When Cu2FeSiSe4 (space group No. 121) is calculated with r2SCAN, the vibrational free energy at 50 K is 32 meV/atom, the vibrational free energy at 100 K is 27 meV/atom, the vibrational free energy at 200 K is 7 meV/atom, the vibrational free energy at 298 K is -23 meV/atom, the vibrational free energy at 600 K is -160 meV/atom and the vibrational free energy at 1000 K is -400 meV/atom.

When NiVO3 (space group No. 2) is calculated with r²SCAN+U, the vibrational free energy at 50 K is 71 meV/atom, the vibrational free energy at 100 K is 70 meV/atom, the vibrational free energy at 200 K is 64 meV/atom, the vibrational free energy at 298 K is 50 meV/atom, the vibrational free energy at 600 K is -26 meV/atom and the vibrational free energy at 1000 K is -182 meV/atom.

When LaMg2Ni9 (space group R-3m) is calculated with r2SCAN, the vibrational free energy at 50 K is 34 meV/atom, the vibrational free energy at 100 K is 31 meV/atom, the vibrational free energy at 200 K is 15 meV/atom, the vibrational free energy at 298 K is -11 meV/atom, the vibrational free energy at 600 K is -136 meV/atom and the vibrational free energy at 1000 K is -359 meV/atom.

We ran r2SCAN on AgZn2F5 (space group Cmcm) and found that its vibrational free energy at 50 K is 41 meV/atom, its vibrational free energy at 100 K is 38 meV/atom, its vibrational free energy at 200 K is 22 meV/atom, its vibrational free energy at 298 K is -4 meV/atom, its vibrational free energy at 600 K is -124 meV/atom and its vibrational free energy at 1000 K is -341 meV/atom.

When AgPtF6 (space group No. 2) is calculated with r2SCAN, the vibrational free energy at 50 K is 51 meV/atom, the vibrational free energy at 100 K is 47 meV/atom, the vibrational free energy at 200 K is 32 meV/atom, the vibrational free energy at 298 K is 8 meV/atom, the vibrational free energy at 600 K is -104 meV/atom and the vibrational free energy at 1000 K is -310 meV/atom.

When SrLaMo2O8 (space group I-4) is calculated with r²SCAN+U, the vibrational free energy at 50 K is 64 meV/atom, the vibrational free energy at 100 K is 61 meV/atom, the vibrational free energy at 200 K is 50 meV/atom, the vibrational free energy at 298 K is 30 meV/atom, the vibrational free energy at 600 K is -66 meV/atom and the vibrational free energy at 1000 K is -250 meV/atom.

We ran r²SCAN+rVV10 on alpha-GeSe (space group No. 62) and found that its vibrational free energy at 50 K is 24 meV/atom, its vibrational free energy at 100 K is 18 meV/atom, its vibrational free energy at 200 K is -7 meV/atom, its vibrational free energy at 298 K is -43 meV/atom, its vibrational free energy at 600 K is -197 meV/atom and its vibrational free energy at 1000 K is -462 meV/atom.

When ErV2Al20 (space group No. 227) is calculated with r2SCAN, the vibrational free energy at 50 K is 45 meV/atom, the vibrational free energy at 100 K is 43 meV/atom, the vibrational free energy at 200 K is 31 meV/atom, the vibrational free energy at 298 K is 10 meV/atom, the vibrational free energy at 600 K is -96 meV/atom and the vibrational free energy at 1000 K is -295 meV/atom.